Computed values

Be2GaAsTe2 (space group Imm2, No. 44) was studied in r²SCAN+rVV10, where its magnetic moment equals 0.00 μB/atom.